DFT results

With r2SCAN meta-GGA, we obtain for Ti4GaSn [P-6m2] (remark: metallic, and in good metals electrons carry most of the heat) a K/G of 1.72, a speed of sound (longitudinal) of 5.89 km s⁻¹, a shear sound velocity of 3.37 km s⁻¹, a mean acoustic wave velocity of 3.74 km s⁻¹, a Θ_D of 432 K and a minimum phonon thermal conductivity of 1.1 W/(m K).

Calculations on the Mg-Ni-Ga compound Mg2Ni4Ga3 [#64] with r2SCAN meta-GGA yield a Ni 3d PDOS per atom integrated over occupied states of 9.0, an occupied Ni 3d band centre relative to E_F of -1.88 eV, a Ga 4s PDOS per atom integrated over occupied states of 1.3, an occupied Ga 4s band centre relative to E_F of -7.18 eV, a Ga 4p PDOS per atom integrated over occupied states of 2.7 and an occupied Ga 4p band centre relative to E_F of -3.68 eV.

With r2SCAN meta-GGA, we obtain for ZrCs2As2O6 [#164] a splitting of the top two valence bands of 0.00 eV.

Calculations on TiP3O9 [#9] with r2SCAN+U yield a NN P–O separation of 1.49 angstrom and a NN Ti–O separation of 2.01 angstrom.